Calculated properties

4H-Ge, +2% equibiaxial strain in (0001) by Tersoff (force field) -> softest optical mode frequency at q = 0 (negative if unstable) 72.44 cm⁻¹
cubic rubidium tungsten mercury fluoride Rb₂WHgF₆ (Fm3̄m) by SevenNet-l3i5 (machine-learned potential) -> softest optical mode frequency at q = 0 (negative if unstable) -87.00 cm⁻¹
hexagonal close-packed Ti, -0.8% equibiaxial strain in (0001) by vdW-DF-C09 -> softest optical mode frequency at q = 0 (negative if unstable) 123.3 cm⁻¹
hcp Ru (P63/mmc), -2.4% biaxial strain in the (10-10) plane by EAM (force field) -> softest optical mode frequency at q = 0 (negative if unstable) 107.1 cm⁻¹